DFT results

crystal & case & functional & remark & result \\
\hline
interstitial O near the a-HfO₂/a-SiO₂ interface & 0.3 Å into the amorphous HfO2 from interface 2, bonded to 2 O at charge +2, bonded to 1 Hf + 1 Si at charge -2, Fermi level at the VBM of amorphous HfO2, against O2 molecules & HISS & one site in one model; the defect moves or rebonds away from this site; not checked against measurements & formation energy (charge -1) 3.91 eV \\
amorphous In-Ga-Zn oxide (In:Ga:Zn = 3:1:2) & In atom (bonded to 5 O and 1 H; to 5 O without the defect; 1.90 Å from the defect) at an O vacancy holding two H (charge 0; as two H on metals; the missing O was bonded to 1 In, 1 Ga and 2 Zn; nearest metals Zn at 1.9 Å, Ga at 1.9 Å, Zn at 2.2 Å, In at 2.8 Å and Ga at 3.4 Å) & LAK on r2SCAN geometries & such values missed their lab check, which had only other elements; a learned potential made the glass; the sign means little, as η is near 1 & quadrupole coupling C_Q of ¹¹⁵In 176 MHz \\